crystal  space group  system  theory  remark  substitution energy [eV]
Li4NF  #88  O substituting for N (O_{N}), 1 in 8  PBE  doubtful: it includes the strain energy of another functional's geometry  -2.31
Sr2CrO4Cl  #57  Te substituting for Cl (Te_{Cl}), 1 in 4  PBEsol  -  2.78
In2PO5  #2  N substituting for O (N_{O}) (site 1 of 5), 1 in 20  MACE-MPA-0 (machine-learned potential)  -  3.82
ZrVF6  #139  W substituting for vanadium (W_{V}), 1 in 4  r2SCAN  doubtful: it includes the strain energy of another functional's geometry  6.57
Ni2AuSn  P4/mmm  Cd substituting for Sn, 1 in 8  r2SCAN  doubtful: it includes the strain energy of another functional's geometry  -0.04
HfZrSnSe6  P3m1  As substituting for Se (site 6 of 6), 1 in 24  PBE+D3(BJ)  -  1.96
ordered RuGe0.5Si0.5  #4  Co substituting for Ru (Co_{Ru}) (next to 3 Ge, 6 Ru and 4 Si), 1 in 16  MACE-MPA-0 (machine-learned potential)  -  0.28
3C-carborundum  #216  Ga substituting for Si (Ga_{Si}), 1 in 27  PBEsol  -  2.63
K2As2SnS6  P-3  Si substituting for As, 1 in 6  r²SCAN+rVV10  doubtful: it includes the strain energy of another functional's geometry  0.40
HfTa3C4  Pm-3m  P substituting for C (next to 2 Hf and 4 Ta), 1 in 16  PBE  doubtful  1.68
magnesium tin nitride  #187  O substituting for N (O_{N}) (next to 3 Mg and 2 Sn), 1 in 16  SevenNet-0 (machine-learned potential)  -  -3.34
TaMo2ReS8  #25  Br substituting for S (Br_{S}) (next to 1 Mo and 2 Ta), 1 in 16  LDA  doubtful: it includes the strain energy of another functional's geometry  0.04